MgCdCl4, ultrathin sheet, in-plane ε_xx = ε_yy = +1.6%; PBE; calculated band gap: 4.11 eV